an In vacancy near the interface of pseudomorphic In0.5Ga0.5As on InP(001), 6.7 Å into the InP from interface 1, at a site bonded to 4 P | HSE06 (remark: one site in one model; a metastable level; this method missed its lab check) | vertical transition level relative to the valence band maximum of In0.5Ga0.5As, q = -2 → -3 0.88 eV | relaxation energy after the vertical transition from charge -2 to -3 0.40 eV | vertical transition level relative to the valence band maximum of In0.5Ga0.5As, q = -3 → -2 0.25 eV | relaxation energy after the vertical transition from charge -3 to -2 0.22 eV | mass-weighted displacement ΔQ between charge states -2 and -3 4.7 amu^½ Å
In-vacancy defect close to the Al2O3-on-In0.5Ga0.5As(001) interface (In0.5Ga0.5As termination: As), depth 2.3 Å in In0.5Ga0.5As from interface 2, the lower (001) In0.5Ga0.5As face, As-terminated, in contact with Al2O3, bonded to 4 As | HSE06 (remark: one site in one model; one charge is only metastable; includes a wider rearrangement of the stack; this method missed its lab check) | vertical transition level relative to the valence band maximum of In0.5Ga0.5As, q = -2 → -3 1.37 eV | relaxation energy after the vertical transition from charge -2 to -3 0.11 eV | vertical transition level relative to the valence band maximum of In0.5Ga0.5As, q = -3 → -2 0.97 eV | relaxation energy after the vertical transition from charge -3 to -2 0.29 eV | mass-weighted displacement ΔQ between charge states -2 and -3 3.4 amu^½ Å